Calculated properties

compound	space group	case	experimental value	method	result
PdAu2Zn2	R-3m	at 4.5 gigapascals	-	HSE06	softest optical mode frequency at q = 0 (negative if unstable) 102.0 1/cm
Mo2TiSi3	Amm2	uniaxial strain ε = -1.5% along [010]	-	MACE-MPA-0 (machine-learned potential)	softest optical mode frequency at q = 0 (negative if unstable) 104.1 1/cm
BaSr2Cd	I4/mmm	-	-	HISS	softest optical mode frequency at q = 0 (negative if unstable) 40.14 1/cm
Ti2CSi MAX phase	-	-	-	HISS	softest optical mode frequency at q = 0 (negative if unstable) 128.0 1/cm
K4ZnSb2	R-3m	+2% biaxial strain in the (10-10) plane, other dimensions held	-	PBEsol	softest optical mode frequency at q = 0 (negative if unstable) 26.43 1/cm
Ga3AlPAs3	Amm2	(001) in-plane biaxial strain of +1.5%, no out-of-plane cell relaxation	-	PET-OMAD-S+D3(BJ) (machine-learned potential)	softest optical mode frequency at q = 0 (negative if unstable) 54.02 1/cm
Ni3InSn2	P6/mmm	-1.5% biaxial strain in the (0001) plane	-	HSE06	softest optical mode frequency at q = 0 (negative if unstable) 81.33 1/cm
MgCdTe2	P4/mmm	-	-	r2SCAN	softest optical mode frequency at q = 0 (negative if unstable) 36.71 1/cm
NaRuO3	P21/m	-	-	MACE-MPA-0 (machine-learned potential)	softest optical mode frequency at q = 0 (negative if unstable) 76.53 1/cm
Sc2CdIn	Fm-3m	-	-	HSE06	softest optical mode frequency at q = 0 (negative if unstable) 117.8 1/cm
Ti4CuAg	Cmmm	-	-	PBEsol	softest optical mode frequency at q = 0 (negative if unstable) 105.5 1/cm
cesium nitrate	Pmmn	biaxially strained by -1% in the (100) plane	unstrained CsNO3 (hexagonal, P31): refractive index 1.55	SOGGA	softest optical mode frequency at q = 0 (negative if unstable) 40.22 1/cm; average high-frequency dielectric constant 2.576; n_∞ (orientational average) 1.605